Simulation summary

formula; symmetry; case; theory; N K-edge energy at the first inflection point (full core hole) [eV]; full-core-hole first-peak position in N 1s XAS [eV]; X-ray absorption cross section at the first maximum of the nitrogen K edge in the full-core-hole approximation [Mb]; position of the most intense feature in the nitrogen K-edge spectrum calculated with a full 1s hole [eV]
SrNH; Pnma; element: N, hole: whole; r2SCAN, with a whole hole; 397.5; 398.0; 1.233; 399.8